Simulation summary

We ran r²SCAN+rVV10 on AgTi2 (space group I4/mmm, tetragonal) and found that its average DOS within approximately ±0.4 eV of the Fermi level is 0.724 states/eV per atom. We ran MACE-MPA-0 (machine-learned potential) on Cu4Pd4Mn (space group I4/mmm, tetragonal) and found that its lowest zone-center optical phonon frequency (negative if imaginary) is 111.8 cm⁻¹.